Computed values

DFT-r2SCAN run on beta-Si3N4 [P63/m], interstitial Li, charge +1 (remark: rough, as an atom is too loosely held to be harmonic) finished: on-site spring constant k_min of lithium in the most compliant direction = 0.6 eV/Å², Li self-force constant in the principal direction of intermediate stiffness = 2.3 eV/Å², Li self-force constant along the stiffest principal axis = 2.3 eV/Å²
transition-state theory on r²SCAN+rVV10 run on bare W(110) surface, reaction Mo(cht)(CO)3 → Mo(cht)(CO)2* + CO* (Mo(cht)(CO)3 = tricarbonyl(cycloheptatriene)molybdenum) at a full inhibitor layer of 3-hexyne (bound by hexyne → C6H9* + ½ H2; 3.4 per nm²), less one molecule per cell,, surface cell area 1.48 nm², p = 10 Pa (remark: not checked against measurements; a spectator ligand has slipped on or left its metal; from a constrained structure, not a true saddle; the rate leaves out the wait in a deeper state, so may be far too fast; the top may be a constrained point on the way into the layer; with estimated vibrations) finished: log10 of the net rate per site in s⁻¹ at 150 °C, ignoring competing reactions = 1.9, log10 of the net rate per site in s⁻¹ at 250 °C, ignoring competing reactions = 0.6, log10 of the net rate per site in s⁻¹ at 350 °C, ignoring competing reactions = -0.2
r²SCAN+rVV10 run on SiCl2 adsorbed on Ru(0001), with a full layer of H in fcc hollows, coverage 0.99 per nm², intact (remark: not checked against measurements; a lower site may have been missed; a bond of the surface opens) finished: adsorption energy, negative when adsorption is favourable = -2.46 eV
PBEsol on rescaled r²SCAN geometries run on TiSi2 [Fddd], free-standing 0.95 nm diameter [100] nanowire, with a the shortest axis and c the longest, 24 atoms per repeat, as Ti8Si16 (remark: partly reconstructed from the ideal cut; functionals differ widely on its moments; its moments gain little, and may vanish with more k-points) finished: electronic density of states at the Fermi energy, N(E_F) = 0.717 states/(eV atom)
ωB97M-V/SMD//B3LYP-D4 with 12 explicit outer waters run on aqueous [Co(C3H2O4)2(H2O)2]²⁻, octahedral, quartet, ligand bound by 4 carboxyl O; ligand, in any protonation state: malonate finished: total IAO charge of the explicit outer hydration shell = -0.56 e
DFT-HSE06 run on wurtzite-type ZnO with magnesium substituted on 4.17% of the cation sites, fully relaxed, single Zn46Mg2O48 SQS (remark: not checked against measurements) finished: basal-plane static dielectric constant at fixed strain = 7.97, static dielectric tensor component ε_33 at fixed strain = 8.91
PBEsol on r²SCAN+rVV10 geometries run on missing O atom at the (110) 180° domain wall of ferroelectric orthorhombic Hf0.5Zr0.5O2 (space group Pca2₁), with the tetragonal pattern reversed and the polar layers in register, cations ordered in planes that alternate along c, charge +2, defect at (0.25, 0.75, 0.25) of the non-polar parent's cell, 3-fold O site, one defect per 74 Å² of wall (remark: not checked against measurements; uncorrected for its images' field, which can attract the wall) finished: energy of attraction between the defect and the domain wall (negative if they repel) = 0.766 eV, magnitude of the defect energy difference between the two domains = 0.000 eV
optB88-vdW//PBE0-D3(BJ) run on gas-phase reaction Si(CH3)3(OH) → Si(CH2)(CH3)2 + H2O (remark: the same calculation in ωB97M-V missed its lab check on main-group barriers; the saddle lies below the separated products) finished: one-step enthalpy of activation, 298 K = 285.3 kJ/mol
HSE06 (partly with r²SCAN force constants) + T-matrix run on beta-Ga2O3 [C2/m], Zr on Ga's site, octahedral Ga site, charge +1 (remark: not checked against measurements; the defect's scattering is probably a little low; a weak resonance can come from the cell's size) finished: phonon frequency at the scattering resonance = 3.0 THz
rev-vdW-DF2 run on bare rutile TiO2(110), ordered monolayer of the thiol C18H38S (R-SH → RS* + H*, R = octadecyl, H* on a surface anion), molecular coverage 3.49 nm⁻², 2 per periodic cell (remark: not checked against measurements; sensitive to the slab's thickness; protons moved, so the layer isn't quite the equation's product) finished: grafting energy per molecule from the vapour onto the ungrafted surface (favourable when negative) = -2.31 eV, SAM formation energy per area vs the unfunctionalized surface and gas-phase precursor (favorable when negative) = -8.1 eV/nm²
r²SCAN on a learned potential's geometries run on an extra Cl atom in amorphous TaN, mean over cells (remark: a learned potential made the glass; too high, as those sites weren't relaxed in DFT) finished: median energy of its other sites above the most stable = 4.07 eV
rev-vdW-DF2//r²SCAN+rVV10 run on fluorinated (10-10) facet of wurtzite-phase ZnO carrying 11.9 F per square nanometre, ligand transfer F* + B(CH3)3 → CH3* + BF(CH3)2, which hands CH3 to a top Zn atom (originally bonded to 4 F and 1 O), periodic surface cell, 1.34 nm² in area (remark: r2SCAN+rVV10 missed its lab check on barriers; the surface is metastable, as it has a lower form) finished: reaction barrier with respect to the adsorbed reactant = 0.62 eV, energy of the transition state relative to the isolated reactants = 0.29 eV, transition-state energy relative to the adsorbed products = 0.81 eV, highest overall barrier between any state and a later state, with the desorption step counted = 0.62 eV
HSE06 ΔSCF on r²SCAN geometries run on α-Al2O3, O vacancy next to a Ga-on-Al substitution, charge +2, atom: Ga with 5 O at 1.82 to 2.06 Å, part of the defect (remark: such values missed their lab check, which had only other elements) finished: ΔE_B(Ga 2p) relative to Ga_Al (q = 0) = 1.24 eV
DFT-HSE06 run on rutile MgF2 [P42/mnm], O interstitial, μ_i = μ_i(pure element) for every species (remark: a lower state may be missing; the guest may have taken a host atom's site; not checked against measurements) finished: defect formation energy at the valence band maximum (q = -2) = 14.47 eV
ωB97M-V//ωB97X-D3(BJ) run on gaseous MoCl2(OH), name: dichloro(hydroxo)molybdenum finished: multiplicity of the electronic ground state = 4
r²SCAN+rVV10 on rescaled rev-vdW-DF2 geometries run on Si-terminated NiSi2(111) slab with one Ta atom substituted for Si in its uppermost atomic plane, Ta shifts off the site during geometry optimization (remark: the same calculation in rev-vdW-DF2 missed its lab check on pure metals) finished: E_f(Ta_Si) with respect to solid Ta and Si = 1.10 eV, energy of segregation from the corresponding site 4.6 Å deep to this site (negative if favorable) = 0.10 eV